Calculated properties

compound & space group & functional & remark & formation energy per atom [eV per atom] & measured \\
\hline
monoclinic ordered PbCdSe$_{0.5}$Te$_{1.5}$ & Pm, #6 & SevenNet-0 (machine-learned potential) & - & -0.42 & - \\
cubic lead diselenide & Fd$\bar{3}$m, #227 & rSCAN & doubtful: it includes the strain energy of another functional's geometry & -0.10 & - \\
In2SiGeS6 & Cm & rVV10 & - & -0.56 & - \\
monoclinic ZrTiVSi$_{6}$ & Cm, #8 & PET-OMAD-S (machine-learned potential) & doubtful: it relaxed to a cell whose proportions differ from the given one's by over 8% & -0.44 & - \\
BeZnSe2 & Pmc21 & r2SCAN & - & -0.87 & - \\
orthorhombic ordered In$_{0.25}$Ga$_{0.75}$Sb$_{0.5}$As$_{0.5}$ & Pmm2, #25 & PBEsol+D3(BJ) & doubtful: it includes the strain energy of another functional's geometry & -0.11 & - \\
tetragonal Sc$_{2}$AuAl & P4/mmm, #123 & LAK & doubtful: it includes the strain energy of another functional's geometry & -0.60 & - \\
cubic VFeSb & - & PET-OMat-S (machine-learned potential) & - & -0.20 & - \\
trigonal TiSb$_{2}$Rh$_{9}$ & P$\bar{3}$m1, #164 & GAM & - & -0.48 & - \\
Rb2BiIO6 & Fm-3m & HSE06 & doubtful: two programs disagree under PBEsol & -1.03 & - \\
SiP & R3m & rev-vdW-DF2 & - & -0.14 & SiP (Cmc21): formation enthalpy = -61.9 kJ/mol (298 K) \\
hexagonal CaPdTe & P$\bar{6}$m2, #187 & PET-MAD-S 1.6 (machine-learned potential) & - & -1.21 & - \\
NaCaSeCl & R3m & PET-OMat-S (machine-learned potential) & - & -1.90 & - \\
monoclinic Hf$_{2}$TaV$_{3}$C$_{4}$ & C2, #5 & PET-MAD-S 1.6 (machine-learned potential) & - & -0.76 & - \\
orthorhombic Si$_{2}$CSn & Fmm2, #42 & SCAN & doubtful: it includes the strain energy of another functional's geometry & 0.43 & - \\
tetragonal LaIr$_{2}$B$_{2}$C & I4/mmm, #139 & HSE06 & doubtful: it includes the strain energy of another functional's geometry & -0.64 & - \\
cubic CdAg$_{5}$ & F$\bar{4}$3m, #216 & PBEsol & - & 0.12 & - \\
rhombohedral SrAgCu$_{2}$ & R$\bar{3}$m, #166 & mBEEF & - & -0.12 & - \\
Ca2SbBr & P4/mmm & PBEsol & - & -1.43 & - \\
tetragonal mercury indium selenide & I$\bar{4}$, #82 & r2SCAN & doubtful: it includes the strain energy of another functional's geometry & -0.60 & - \\
In4AlAsSb4 & R3m & PET-OMat-S (machine-learned potential) & - & -0.13 & - \\
orthorhombic La$_{3}$NbO$_{7}$ & Cmcm, #63 & r2SCAN+D3(BJ)-ATM & - & -3.61 & - \\
tetragonal WAgGa$_{2}$ & P4/mmm, #123 & r2SCAN & - & 0.24 & - \\
Sc3In2YN6 & P-3m1 & PET-OMAD-S (machine-learned potential) & - & -1.27 & - \\
tetragonal Rh$_{4}$CuAl$_{5}$ & P4/mmm, #123 & PET-OMat-S (machine-learned potential) & - & -0.91 & - \\
tetragonal ordered Ta$_{0.75}$Nb$_{0.25}$Cr$_{2}$ & P$\bar{4}$m2, #115 & HSE06 & - & 0.62 & - \\
CdSi & Cmcm & PET-OMat-S (machine-learned potential) & - & 0.26 & - \\
hexagonal ScLa & P$\bar{6}$m2, #187 & PBEsol & - & 0.11 & - \\
orthorhombic CaTi$_{2}$O$_{4}$ & Cmcm, #63 & PBEsol & - & -3.07 & - \\
tetragonal Cu$_{5}$SnSi & P4/mmm, #123 & r2SCAN & - & 0.03 & - \\
rhombohedral Zr$_{2}$InN & R$\bar{3}$m, #166 & LDA & - & -1.34 & - \\
monoclinic TaAu$_{5}$ & C2/m, #12 & LDA & - & -0.01 & - \\